Computed values

r2SCAN+rVV10 gives Na₅Sn₂Bi [P4/mmm, #123] a shear modulus of elasticity of 12 GPa and an elastic modulus of 30 GPa.
r²SCAN predicts that TcOsGa₂AlGe [C2, #5] has a shear modulus of elasticity of 113 GPa and an elastic modulus of 284 GPa.
r²SCAN predicts that TlAu₃S₂ [Ima2, #46] has a shear modulus of elasticity of 11 GPa and an elastic modulus of 30 GPa.
r²SCAN predicts that MoGeSi [P4/nmm, #129] has a shear modulus of elasticity of 171 GPa and an elastic modulus of 396 GPa.
r2SCAN+U predicts that LiCr(TeO₃)₂ [P2₁, #4] has a shear modulus of elasticity of 37 GPa and an elastic modulus of 90 GPa.
r²SCAN gives NiAs-type vanadium monotelluride a shear modulus of elasticity of 44 GPa and an elastic modulus of 107 GPa.
r2SCAN+U gives CoAl₂BO₆ [Pnma, #62] a shear modulus of elasticity of 126 GPa and an elastic modulus of 318 GPa.
GGA-PBEsol predicts that YbMg₅Pd [Cmcm, #63] has a shear modulus of elasticity of 24 GPa and an elastic modulus of 62 GPa.
r²SCAN predicts that ordered Zr₀.₇₅Ti₀.₂₅OS [R3, #146] has a shear modulus of elasticity of 57 GPa and an elastic modulus of 151 GPa.
r²SCAN predicts that SbAs₃O₆ [R3c, #161] has a shear modulus of elasticity of 26 GPa and an elastic modulus of 61 GPa.
r²SCAN gives Li4Al20O31 [R3] a shear modulus of elasticity of 128 GPa and an elastic modulus of 318 GPa.
r²SCAN predicts that L12 FePd₃ [Pm3̄m, #221] has a shear modulus of elasticity of 72 GPa and an elastic modulus of 192 GPa.